Simulation summary

compound; symmetry; case; functional; result
Ba4Ir6O19 (barium iridium oxide); I23; wavelength: 633, thickness: 10; r²SCAN; "least plasma energy over polarisations 0.66 eV; ratio of the second-greatest to the greatest of the three principal plasma energies 0.64; width of the clear window above the lowest plasmon 0.09 eV; reflectance at 633 nm 50 %; plasmonic quality −ε1/ε2 at 633 nm 1.11; lightness L* 42"
KCa3GaAl2Ge3O14; P1; -; the Bethe-Salpeter equation (on r²SCAN's bands); "binding energy of the lowest singlet exciton by the Bethe-Salpeter equation 0.723 eV; best-polarised oscillator strength of the first bright exciton 0.5 per nm³; total oscillator strength of the first bright exciton 0.17 per nm³; separation of the lowest singlet from the first that isn't dark 0.000 meV; height of the first bright exciton above the lowest singlet 0.000 meV"
Fe2 Mn2 P1 S3(001) surface; Amm2; -; r²SCAN; surface energy 0.70 J/m²
BaSr2Hf6N9 (barium strontium hafnium nitride); P6_3/mmc; -; r²SCAN; "width of the clear window above the lowest plasmon 0.00 eV; width of the hyperbolic range of photon energy 0.00 eV; chroma C* 34; lightness L* 34; redness a* 26; yellowness b* -22"